[CCSD(T)//ωB97X-D3(BJ)] gas-phase dissociative electron attachment e⁻ + SnCl2(NMe3) → SnCl(NMe3) + Cl⁻ (remark: not checked against measurements): 0 K thermochemical threshold energy = 0.64 eV
[ωB97M-V//r²SCAN+rVV10 with a CCSD(T) cluster correction] β-Si3N4(0001) with 6.0 NH2 and 6.0 NH per nm², etch step (*N)SiF3 + HCl(g) + H2O(g) → *NH + H2O(g) + SiClF3(g) (HCl breaking the last Si-N back bond, with H2O as the proton's relay; once the site has reacted with 2 HF; the site also has a dative bond), 1.50 nm² cell (remark: not checked against measurements; other bonds change too; the reference surface relaxed to a lower form): E_rxn, isolated reactants to isolated products = 0.00 eV
[DD-RSH-CAM] wurtzite BeO, Nb_Be (remark: less sure for a partly filled d or f shell; the host's gap may be too wide): charge-state transition level (0/-1) referenced to the VBM = 9.09 eV, charge-state transition level (0/-1) under the CBM = 2.57 eV, charge-state transition level (-3/-4) referenced to the VBM = 10.54 eV, charge-state transition level (-3/-4) under the CBM = 1.13 eV
[PBEsol] a single Ir adatom on Ag(111) under 1.5% of biaxial tension (remark: the same calculation in r2SCAN+rVV10 missed its lab check on metal adatoms; functionals disagree on its spin): Eb of the adatom relative to the free atom (negative = bound) = -3.903 eV
[r2SCAN] Ni3Al in Pm-3m, L12 structure, in shear on (111) along [11-2], other stresses relaxed (remark: past the first instability in PBEsol): true shear stress at a shear strain of 14% = 5.58 GPa, true shear stress at a shear strain of 15.2% = 5.62 GPa, true shear stress at a shear strain of 17.5% = 5.50 GPa, true shear stress at a shear strain of 21% = 4.92 GPa
[harmonic transition-state theory on r²SCAN+rVV10//rev-vdW-DF2] the reaction Si(CH3)3(OC(CH3)(CHC(CH3)(O)))* → Si(CH3)2(OC(CH3)(CHC(CH3)(O)))* + CH3* on Co(0001) (remark: the same calculation in rev-vdW-DF2 missed its lab check on barriers; its magnetic state may differ from rev-vdW-DF2's; DFT didn't follow the whole path): 300 °C reverse rate constant per site at unit coverages, log10(k/s⁻¹) = -1.0
[DD-RSH-CAM] ferroelectric LiNbO3 in R3c, #161, K_i (remark: the guest may have taken a host atom's site): shortest K–O bond length, q = +1 = 2.33 angstrom, shortest K–O bond length, q = 0 = 2.33 angstrom
[harmonic transition-state theory on RPBE//rev-vdW-DF2] hydrogen loss from adsorbed CH3OH (CH3OH* → CH2OH* + H*) on the Ir(211) slab carrying 1.6 preadsorbed C5H4Me groups per nm², 1.82 nm² surface supercell: log10 of the forward rate constant in s⁻¹ at 200 °C = 6.8, log10 of the forward rate constant in s⁻¹ at 300 °C = 7.8, log10 of the forward rate constant in s⁻¹ at 400 °C = 8.5, 300 °C reverse rate constant per site at unit coverages, log10(k/s⁻¹) = 1.5
[HSE06 ΔSCF on r²SCAN+rVV10 geometries] bare, unpassivated (-111) surface of the monoclinic polymorph of HfO2, Si atom (in C3H9OSi; bonded to O and 3 C) of reacted SiMe3(OH) (split into C3H9OSi (on Hf) and H (on O)), adsorbate coverage of 0.76 per nm² (remark: its lab check passed, but had no case like this; other products may be lower): Si 2p3/2 BE (vs. E_vac of the adsorbate-free surface, one-point calibration to experiment) = 105.44 eV
[r²SCAN+rVV10] Mg3CdTe4 in P-43m, #215, Ta_Cd, ordered alloy: QTAIM charge of the Ta atom with the defect in the +3 charge state = 1.57 e, QTAIM charge of the Ta atom with the defect in the +2 charge state = 1.44 e, QTAIM charge of the Ta atom with the defect in the +1 charge state = 1.26 e, QTAIM charge of the Ta atom with the defect in the 0 charge state = 1.01 e
[HSE06] Ge4SeS3 in P-1, #2, Al_Ge, chemically ordered alloy, 2i site, 3 S neighbors, mean bond length 2.44 Å (remark: not checked against measurements): most positive stable charge = 1 e, minimum stable charge state = -1 e
[RPBE//rev-vdW-DF2] dissociation of adsorbed Al(CH3)2Cl into adsorbed Al(CH3)2 and adsorbed Cl on the Al-terminated (100) surface of RuAl precovered with 5.6 Cl per nm², 1.07 nm² surface supercell (remark: the search may have missed a lower arrangement of the layer; any barrier to entering the layer is left out; only an estimate, as no saddle converged): saddle-point energy with respect to the gaseous reactant = 0.93 eV
[r²SCAN with semicore states] amorphous 1:3:2 indium-gallium-zinc oxide, Ga atom (bonded to 5 O at 1.88 to 2.09 Å), non-defective cell, melt-quench realization 6 (remark: such values missed their lab check; a learned potential made the glass): NQCC C_Q for Ga-71 = -14.5 MHz
[harmonic transition-state theory on optB88-vdW//rev-vdW-DF2] the reaction Si3H8* → SiH3SiHSiH3* + H* on Si-terminated TaSi2(10-12) precovered with 3.9 N(CH3)2 per nm², 1.53 nm² cell (remark: the same calculation in rev-vdW-DF2 missed its lab check on clean surfaces' barriers; an adsorbed state may be short-lived; it may split as it lands; the saddle has no imaginary mode on a rigid slab; the layer rearranges into a higher form than its reference, and a lower one may exist; the saddle is mainly another motion than the bond's breaking): log10 of the forward rate constant in s⁻¹ at 200 °C = -2.4, log10 of the forward rate constant in s⁻¹ at 300 °C = -0.3, log10 of the forward rate constant in s⁻¹ at 400 °C = 1.1
[r²SCAN+rVV10 on rescaled r²SCAN geometries] WN in Pm-3m, Br trapped at a vacancy of N, Br next to 4 W and 8 N, including the vacancy's formation, Br taken from Br2 gas, removed N referred to the pure element (remark: not checked against measurements; the small cell strains the trapped impurity, raising its energy): E_sol (no ZPE) = 5.38 eV, heat of solution with the ZPE correction calculated in r2SCAN = 5.42 eV
[r2SCAN] N at the coincidence interface of Rh(111) with TiN(001), one solute atom per 1.00 nm², matched at 16:11 surface cells, rotated by 4.3°, TiN strained by 2.4% and -0.8% (remark: not checked against measurements; an idealized interface, with no sites tried inside the TiN): impurity segregation energy at the preferred site with respect to an interstitial position in bulk Rh (negative = exothermic) = -1.18 eV
[r²SCAN with half a core hole] amorphous In-Ga mixed oxide with a molar In-to-Ga ratio of 2:1, mean spectrum of 8 random O atoms, pristine, quenched model 3, 1 eV broadening, energies calibrated against the measured ZnO peak (remark: not checked against measurements; a learned potential made the glass): O K-edge XAS peak cross-section (1st of 3 peaks) = 1.01 Mb, oxygen K-edge photoabsorption cross section at peak 2 of 3 = 0.76 Mb, O K-edge NEXAFS cross section at the 3rd of 3 maxima = 0.90 Mb
[r²SCAN+rVV10] amorphous-phase TiSi2O6, reaction Ti-O + NH3 → Ti-NH2 + H-O of one molecule with one Ti-O bond, representative scissile bond of 1.79 Å, attacked Ti center 5-fold coordinated by O, departing O 2-fold by Ti with a bond angle of 120° (remark: barely checked against measurements; a learned potential made the glass; probably about 0.2 eV too low, to judge by coupled cluster on molecules; the search is unsure in glasses with a metal; the attacked bond doesn't fully break; a higher saddle may lie on the way): ETS (vs. free gas + empty glass) = 1.03 eV
[RPBE on rescaled r²SCAN geometries] TiSi2 in Cmcm, #63, chlorine trapped by the titanium vacancy, Cl adjacent to 8 Si, relative to the defect-free crystal and gas-phase Cl2, pure Ti as reservoir for the removed Ti (remark: not checked against measurements): E_sol (no ZPE) = 5.73 eV, heat of solution with the ZPE correction calculated in r2SCAN = 5.75 eV
[DLPNO-CCSD(T)/CBS//B3LYP-D4 plus ωB97M-V/SMD solvation] the aqueous cleavage of the Si-Si bond of Si(SiH3)(OH)2-SiH3 (a cluster model of silicon) by HF, no further explicit waters, etchant at 1 mol/L, direct path with no adduct (remark: this method missed its lab check): Gibbs free energy of the reactant complex relative to the separated reactants at 25 °C = 6.8 kJ mol⁻¹, ΔG(TS) relative to separated reactants (Si–F formation, Si–Si scission, H transfer, 25 °C) = 168.3 kJ mol⁻¹, G(product complex) − G(separated reactants) at 25 °C = -131.9 kJ mol⁻¹
[harmonic transition-state theory on RPBE//rev-vdW-DF2] reaction Ru(cymene)(chd)* → Ru(chd)* + cymene* on Ru(10-11), chd: 1,3-cyclohexadiene, cymene: p-cymene (remark: the program warned about an electronic state; the path may rise further; only an estimate, as no saddle converged): log10 of the reactive sticking probability at 300 °C = -21.5
[optB88-vdW//rev-vdW-DF2] the reaction PF3* → PF2* + F* on Pt(111) (remark: not checked against measurements): reaction energy with each species adsorbed separately = 1.03 eV
[r²SCAN with HSE06 band edges] zircon-type ZrSiO4, Cr_Zr, best-case growth conditions for incorporation, μ_Cr = -4.49 eV and μ_Zr = -9.29 eV with the elemental standard states as zero (remark: not checked against measurements): defect formation energy at the valence band maximum (q = +2) = 1.57 eV, defect formation energy at the valence band maximum (q = +1) = 1.92 eV, defect formation energy at the valence band maximum (q = 0) = 2.79 eV, defect formation energy at the valence band maximum (q = -1) = 4.67 eV, defect formation energy at the valence band maximum (q = -2) = 9.46 eV, formation energy for EF in the middle of the band gap = 1.45 eV
[PBEsol on r²SCAN geometries] Mo3Si in Pm-3n, #223, vanadium at an interstitial site (remark: not checked against measurements): E_sol(V) vs. bulk V = 6.21 eV